We ran transition-state theory on r2SCAN+rVV10 on a single Fe adatom at an A step (with a square microfacet) of Cu(111) (remark: this method missed its lab check on barriers) and found that its single-path rate of adatom descent at the step via the hopping mechanism at 25 °C is 1.0 s⁻¹, its single-path rate of adatom descent at the step via the hopping mechanism at 100 °C is 320 s⁻¹, its single-path rate of adatom descent at the step via the hopping mechanism at 250 °C is 220000 s⁻¹ and its single-path rate of adatom descent at the step via the hopping mechanism at 400 °C is 8.5e+06 s⁻¹.